1. AgCu2GaTe4 (space group Pmm2): MS-PBEl density of electronic states g(E) within roughly 0.4 eV on either side of the Fermi level 0.564 states/eV per atom
2. Ru4Rh3Co (space group Pm), +1.6% biaxial strain in the (001) plane, other dimensions held: PBEsol density of electronic states g(E) within roughly 0.2 eV on either side of the Fermi level 1.147 states/eV per atom, DOS spin polarization near E_F 5.58 %, maximum local spin moment 1.490 μ_B, average of the two in-plane principal stresses (tension taken as positive) 10.60 GPa
3. W2VTaS8 (space group Imm2): LDA (remark: doubtful: it includes the strain energy of another functional's geometry) ΔH_f -1.07 eV atom⁻¹
4. Sn4CSi3 (space group Amm2), +1% biaxial strain in the (001) plane: OFR2 density of electronic states g(E) within roughly 0.2 eV on either side of the Fermi level 0.106 states/eV per atom
5. Mo2InGaO8 (space group Imm2), external pressure of 7.5 GPa: PBEsol+DMFT largest paramagnetic-state d-shell local moment at long times 1.338 μ_B, max. d-shell μ_inst 1.940 μ_B
6. TaCo2 (space group Fd-3m), uniaxially strained by -3% along [111]: HSE06 calculated band gap E_g 0.00 eV
7. Pb3CdSSe3 (space group Imm2), uniaxially strained by +1% along [100]: r2SCAN+rVV10 hole effective mass (harmonic mean over directions) 0.239 mₑ, E_strained − E_unstrained 0.535 meV per atom, uniaxial stress (tension positive) 0.645 GPa
8. VO2(R), +3% [001]/[100] shear strain: BEEF-vdW total magnetic moment per atom 0.33 μB/atom
9. Y3Sc3AsTe5 (space group Cm): PET-MAD-S 1.6 (machine-learned potential) lowest Γ-point phonon frequency excluding acoustic modes (imaginary reported as negative) 49.65 cm-1
10. BaFe4O7 (space group P63/m), ε = +2.25% along [1-100], all other strain components zero: PBEsol+DMFT (remark: not the ground state) largest paramagnetic-state d-shell local moment at long times 4.731 μ_B, max. d-shell μ_inst 4.756 μ_B
11. Pb2TiSnO6 (space group Fm-3m): r²SCAN hole effective mass (harmonic mean over directions) 0.570 mₑ
12. Ba2LiAg3In4 (space group P-4m2): SCAN density of electronic states g(E) within roughly 0.2 eV on either side of the Fermi level 0.572 states/eV per atom